First-principles data

Zn2SnO4 (P4122) doped with 1.5×10^21 cm^-3 Mo on Zn sites (6.25% substitution), periodic array of neutral dopants, site beside 6 O, at the undoped r2SCAN lattice, no spin-orbit coupling by r2SCAN meta-GGA (remark: the same calculation in HSE06 missed its lab check) → height of the Fermi level above the valence band top 3.426 eV, absorption-edge blueshift 1.404 eV, optical effective mass of the conduction electrons 0.491 m_e, unscreened plasma frequency 2.08 eV
hexagonal ZnO (P63mc) in which V substitutes for 1.39% of the Zn (dopant concentration 5.9×10²⁰ cm⁻³), periodic array of neutral dopants, at the undoped r2SCAN lattice, no spin-orbit coupling by LAK on r2SCAN geometries (remark: the same calculation in HSE06 missed its lab check) → height of the Fermi level above the valence band top 2.309 eV, absorption-edge blueshift 0.933 eV, optical effective mass of the conduction electrons 0.404 m_e, unscreened plasma frequency 1.42 eV
hexagonal wurtzite-phase CdSe, space group P6₃mc (No. 186), with Br on 6.25% of the Se sites (1.1×10^21 cm^-3), periodic array of neutral dopants, at the undoped r2SCAN+rVV10 lattice, no spin-orbit coupling by HSE06 on r2SCAN geometries (remark: this method missed its lab check) → height of the Fermi level above the valence band top 2.966 eV, absorption-edge blueshift 1.472 eV, optical effective mass of the conduction electrons 0.439 m_e, unscreened plasma frequency 1.86 eV
tellurium-doped AlSb (F-43m) with a dopant concentration of 5.4×10²⁰ atoms/cm³ (3.12% of the antimony replaced), periodic array of neutral dopants, at the undoped r2SCAN+rVV10 lattice, no spin-orbit coupling by r2SCAN meta-GGA (remark: the same calculation in HSE06 missed its lab check; the sampled k-points may miss some valleys) → height of the Fermi level above the valence band top 1.652 eV, optical effective mass of the conduction electrons 0.421 m_e, unscreened plasma frequency 1.32 eV
InAlP2 (P-4m2) with Se replacing 3.12% of the P atoms, i.e. 6.8×10²⁰ Se atoms per cm³, ordered alloy, periodic array of neutral dopants, at the undoped r2SCAN lattice, no spin-orbit coupling by r2SCAN meta-GGA (remark: the same calculation in HSE06 missed its lab check; the sampled k-points may miss some valleys) → height of the Fermi level above the valence band top 2.179 eV, optical effective mass of the conduction electrons 0.429 m_e, unscreened plasma frequency 1.48 eV
In2O3 (Ia-3) with Te on 3.12% of the In sites (9.5×10²⁰ cm⁻³), periodic array of neutral dopants, site beside 6 O, at the undoped r2SCAN lattice, site symmetry 3, no spin-orbit coupling by HSE06 on r2SCAN geometries (remark: this method missed its lab check; another form is close in energy, and other methods may prefer it) → height of the Fermi level above the valence band top 3.838 eV, absorption-edge blueshift 1.264 eV, optical effective mass of the conduction electrons 0.404 m_e, unscreened plasma frequency 1.81 eV
R-3c α-Ga2O3 with 1.56% Zr_Ga (Zr concentration 6.5×10²⁰ cm⁻³), periodic array of neutral dopants, at the undoped r2SCAN lattice, no spin-orbit coupling by TASK on r2SCAN geometries (remark: the same calculation in HSE06 missed its lab check) → height of the Fermi level above the valence band top 5.431 eV, optical effective mass of the conduction electrons 0.395 m_e, unscreened plasma frequency 1.50 eV
I-doped SnO2 (P42/mnm, 3.12% of O sites substituted, 1.7×10²¹ cm⁻³), periodic array of neutral dopants, at the undoped r2SCAN lattice, site symmetry m, no spin-orbit coupling by LAK on r2SCAN geometries (remark: the same calculation in HSE06 missed its lab check; the host is distorted throughout the cell; another form is close in energy, and other methods may prefer it; the Fermi level is uncertain) → height of the Fermi level above the valence band top 3.912 eV, absorption-edge blueshift 1.960 eV
P63mc ZnO containing 2.6×10²¹ cm⁻³ of As_Zn substitutional defects (6.25% of Zn sites), periodic array of neutral dopants, at the undoped r2SCAN lattice, site symmetry m, no spin-orbit coupling by HSE06 on r2SCAN geometries (remark: this method missed its lab check; the Fermi level is uncertain) → height of the Fermi level above the valence band top 4.099 eV, absorption-edge blueshift 1.824 eV
R-3c α-Ga2O3 with 1.04% H_O (H concentration 6.5×10²⁰ cm⁻³), periodic array of neutral dopants, at the undoped r2SCAN lattice, no spin-orbit coupling by r2SCAN meta-GGA (remark: the same calculation in HSE06 missed its lab check; the Fermi level is uncertain) → height of the Fermi level above the valence band top 4.406 eV
BP (F-43m) with 3.12% of the B atoms replaced by Sn (1.3×10²¹ cm⁻³), periodic array of neutral dopants, at the undoped r2SCAN lattice, no spin-orbit coupling by TASK on r2SCAN geometries (remark: the same calculation in HSE06 missed its lab check) → height of the Fermi level above the valence band top 1.599 eV, optical effective mass of the conduction electrons 0.386 m_e, unscreened plasma frequency 2.19 eV
bromine-doped CdTe (F-43m) with a dopant concentration of 9.0×10²⁰ atoms/cm³ (6.25% of the tellurium replaced), periodic array of neutral dopants, at the undoped r2SCAN+rVV10 lattice, no spin-orbit coupling by TASK on r2SCAN geometries (remark: the same calculation in HSE06 missed its lab check; the Fermi level is uncertain; the sampled k-points may miss some valleys) → height of the Fermi level above the valence band top 2.904 eV, absorption-edge blueshift 1.045 eV
heavily Ti-doped In2O3 (Ia-3) with 1.56% substitution on the In sublattice (4.8×10²⁰ cm⁻³), periodic array of neutral dopants, site beside 6 O, at the undoped r2SCAN lattice, site symmetry 2, no spin-orbit coupling by LAK on r2SCAN geometries (remark: the same calculation in HSE06 missed its lab check; another form is close in energy, and other methods may prefer it) → height of the Fermi level above the valence band top 2.746 eV, absorption-edge blueshift 0.838 eV, optical effective mass of the conduction electrons 0.344 m_e, unscreened plasma frequency 1.38 eV